Calculated properties

Within HISS, As on O's site in monoclinic HfO2 (P21/c) (on the O site with 3 Hf neighbours at a mean 2.08 Å, net spin 0 μB at charge +1 and 1 μB at charge 0) (remark: it has rearranged away from the named sites; a lower electronic state was found; one charge is never the lowest (negative U); from an extrapolated curve; such barriers missed their lab check, and real ones can be far lower) is found to have a classical electron capture barrier at charge +1 from the configuration coordinate diagram of 0.05 eV.
Within HSE06 on r²SCAN+rVV10 geometries, NaCl-type AlN with 4.17% Ca and 2.08% Ta substitution on the cation sublattice (stress-free, one quasi-random Al45Ca2TaN48 cell) (remark: not checked against measurements) is found to have a valence band offset relative to the wurtzite phase (anion-aligned) of 0.46 eV and a ΔCBM vs. wurtzite, anion alignment of -0.23 eV.